{"formula": "ThMo2Ge2", "sg": "Imma", "xc": "r²SCAN", "ρ_calc [g cm⁻³]": 9.42, "decomposition energy ΔEd (compound minus competing phases) [meV per atom]": 139, "cohesive energy [eV atom⁻¹]": 5.31, "DOS(EF) [per eV per atom]": 0.53}
{"formula": "rhombohedral LaNiO3", "xc": "r²SCAN", "intermediate-to-maximum principal plasma frequency ratio": 0.97, "planar-surface αs [%]": 70, "visible light transmittance of a film 200 nm thick [%]": 0.00, "plasmonic figure of merit −ε′/ε″ at 555 nm": 0.00, "power reflection coefficient at 555 nm [%]": 24, "reflectance contrast between polarisations at 555 nm [points]": 3}
{"formula": "CuGaGe2N4", "sg": "I-4", "case": "temperature: 300", "xc": "r²SCAN+rVV10", "lattice thermal conductivity along the c axis at room temperature (BTE, r2SCAN) [W/(m K)]": 26.99, "κL enhancement of the isotopically pure crystal over natural abundance at room temperature in r2SCAN with van der Waals interactions [%]": 3.0}
{"formula": "NaLaO2", "sg": "I41/amd", "case": "temperature: 300", "xc": "Boltzmann equation in r²SCAN+rVV10", "average lattice thermal conductivity at room temperature (r2SCAN+rVV10) [W/(m K)]": 4.94, "lattice thermal conductivity along the least conductive direction at room temperature (BTE, r2SCAN) [W/(m K)]": 4.69, "κph anisotropy ratio (max/min, 300 K, r2SCAN-BTE)": 1.08, "⟨Γ/ω⟩ (phonon BTE, r2SCAN, 300 K) [%]": 3.50, "relative coherence contribution to the lattice thermal conductivity at room temperature (BTE, r2SCAN) [%]": 7.00}